Q: What does PBEsol give for GeTeO$_{4}$ (space group Cmmm) (at 15 GPa) (remark: doubtful)?
A: The shortest center-to-vertex distance in the Ge coordination polyhedron is 1.849 Å.

Q: What does rev-vdW-DF2 give for Ge$_{2}$SSe (space group P2$_{1}$/m)?
A: The shortest center-to-vertex distance in the Ge coordination polyhedron is 2.448 Å and the maximum first-shell bond length around germanium is 2.595 Å.

Task: estimate the r2SCAN result for Mg$_{2}$GeSiN$_{4}$ (space group Pc).
Answer: shortest center-to-vertex distance in the Ge coordination polyhedron 1.844 Å and maximum first-shell bond length around germanium 1.873 Å

Q: What does r2SCAN give for RuPdNi$_{2}$Ge$_{4}$ (space group Pm)?
A: The shortest center-to-vertex distance in the Ge coordination polyhedron is 2.367 Å and the maximum first-shell bond length around germanium is 2.869 Å.

Q: What does PBE give for Ge$_{2}$SiN$_{4}$ (space group P2$_{1}$/m)?
A: The shortest center-to-vertex distance in the Ge coordination polyhedron is 1.841 Å and the maximum first-shell bond length around germanium is 1.871 Å.

Task: estimate the r2SCAN result for CaH2GeO4 (space group I-42d) (remark: doubtful: two programs disagree under PBEsol).
Answer: shortest center-to-vertex distance in the Ge coordination polyhedron 1.762 Å and maximum first-shell bond length around germanium 1.762 Å

Task: estimate the PBE result for GeSn$_{5}$N$_{8}$ (space group Pm).
Answer: shortest center-to-vertex distance in the Ge coordination polyhedron 1.861 Å and maximum first-shell bond length around germanium 1.968 Å

Q: What does PBEsol give for Ge$_{5}$C$_{3}$ (space group Cm)?
A: The shortest center-to-vertex distance in the Ge coordination polyhedron is 1.977 Å and the maximum first-shell bond length around germanium is 2.402 Å.

Q: What does PBEsol give for ZrVSiGe (space group Pmm2) (+2.4% biaxial strain in the (001) plane, other dimensions held) (remark: doubtful)?
A: The shortest center-to-vertex distance in the Ge coordination polyhedron is 2.685 Å.

Task: estimate the PBEsol result for Sn$_{2}$Ge$_{3}$Te$_{5}$ (space group C2/m).
Answer: shortest center-to-vertex distance in the Ge coordination polyhedron 2.954 Å and maximum first-shell bond length around germanium 3.021 Å

Q: What does PBEsol give for Pt3NiGe2Si2 (space group Pm)?
A: The shortest center-to-vertex distance in the Ge coordination polyhedron is 2.421 Å and the maximum first-shell bond length around germanium is 2.816 Å.

Task: estimate the PBEsol result for Ge$_{2}$Sb$_{2}$Te$_{5}$ (GST225) (space group Cm).
Answer: shortest center-to-vertex distance in the Ge coordination polyhedron 2.741 Å and maximum first-shell bond length around germanium 3.213 Å

Q: What does PBE give for GeSi$_{4}$ (space group Cm)?
A: The shortest center-to-vertex distance in the Ge coordination polyhedron is 2.415 Å and the maximum first-shell bond length around germanium is 2.431 Å.

Q: What does PBEsol give for GeSi$_{2}$O$_{6}$ (space group C222) (-1.5% biaxial strain in the (001) plane) (remark: doubtful)?
A: The shortest center-to-vertex distance in the Ge coordination polyhedron is 1.728 Å and the maximum first-shell bond length around germanium is 1.728 Å.

Task: estimate the PBE result for Sn$_{4}$Ge$_{3}$ (space group C2/m).
Answer: shortest center-to-vertex distance in the Ge coordination polyhedron 2.867 Å and maximum first-shell bond length around germanium 3.728 Å

Task: estimate the PBEsol result for Ni$_{4}$GeSi$_{3}$ (space group Pm).
Answer: shortest center-to-vertex distance in the Ge coordination polyhedron 2.322 Å and maximum first-shell bond length around germanium 2.724 Å

Q: What does PBEsol give for GeSiN2O (space group Cm) (-3.6% biaxial strain in the (001) plane, other dimensions held) (remark: doubtful)?
A: The shortest center-to-vertex distance in the Ge coordination polyhedron is 1.764 Å.

Q: What does PBEsol give for Ge$_{2}$BiSb$_{3}$Te$_{8}$ (space group Cm)?
A: The shortest center-to-vertex distance in the Ge coordination polyhedron is 2.725 Å and the maximum first-shell bond length around germanium is 3.361 Å.

Q: What does PBEsol give for Ge$_{2}$STe (space group Pm)?
A: The shortest center-to-vertex distance in the Ge coordination polyhedron is 2.430 Å and the maximum first-shell bond length around germanium is 2.542 Å.

Q: What does r2SCAN give for Ge$_{3}$Si$_{3}$N$_{8}$ (space group Pm)?
A: The shortest center-to-vertex distance in the Ge coordination polyhedron is 1.797 Å and the maximum first-shell bond length around germanium is 1.850 Å.

Q: What does PBEsol give for PtNi$_{3}$GeSi$_{3}$ (space group Pm)?
A: The shortest center-to-vertex distance in the Ge coordination polyhedron is 2.359 Å and the maximum first-shell bond length around germanium is 2.572 Å.

Task: estimate the rev-vdW-DF2 result for PbGeO$_{2}$ (space group Cm).
Answer: shortest center-to-vertex distance in the Ge coordination polyhedron 1.901 Å and maximum first-shell bond length around germanium 1.978 Å

Task: estimate the PBEsol result for Zn$_{3}$Al$_{2}$Ge$_{3}$N$_{8}$ (space group Pm).
Answer: shortest center-to-vertex distance in the Ge coordination polyhedron 1.768 Å and maximum first-shell bond length around germanium 1.988 Å

Q: What does r2SCAN+rVV10 give for Ge$_{4}$SSe$_{3}$ (space group Pm)?
A: The shortest center-to-vertex distance in the Ge coordination polyhedron is 2.413 Å and the maximum first-shell bond length around germanium is 2.568 Å.

Task: estimate the PBEsol result for Ni$_{2}$GeSi (space group P2$_{1}$/m).
Answer: shortest center-to-vertex distance in the Ge coordination polyhedron 2.328 Å and maximum first-shell bond length around germanium 2.776 Å

Q: What does PBE give for SnSiGeAs4 (space group P2)?
A: The shortest center-to-vertex distance in the Ge coordination polyhedron is 2.502 Å and the maximum first-shell bond length around germanium is 2.527 Å.

Task: estimate the PBEsol result for La$_{2}$Mn$_{3}$Ir$_{3}$Ge$_{4}$ (space group P2/m).
Answer: shortest center-to-vertex distance in the Ge coordination polyhedron 2.446 Å and maximum first-shell bond length around germanium 2.539 Å

Q: What does r2SCAN+rVV10 give for Ge4Se3Te (space group Pm)?
A: The shortest center-to-vertex distance in the Ge coordination polyhedron is 2.537 Å and the maximum first-shell bond length around germanium is 2.774 Å.

Task: estimate the rev-vdW-DF2 result for Ge$_{4}$STe$_{3}$ (space group Pm).
Answer: shortest center-to-vertex distance in the Ge coordination polyhedron 2.495 Å and maximum first-shell bond length around germanium 3.294 Å

Task: estimate the PBEsol result for SnGeSi$_{6}$ (space group Pm).
Answer: shortest center-to-vertex distance in the Ge coordination polyhedron 2.401 Å and maximum first-shell bond length around germanium 2.565 Å

Q: What does PBE give for SnSi$_{5}$Ge$_{6}$ (space group Pm)?
A: The shortest center-to-vertex distance in the Ge coordination polyhedron is 2.384 Å and the maximum first-shell bond length around germanium is 2.636 Å.

Task: estimate the PBE result for TiNbGe$_{2}$Si$_{2}$ (space group C2).
Answer: shortest center-to-vertex distance in the Ge coordination polyhedron 2.597 Å and maximum first-shell bond length around germanium 3.356 Å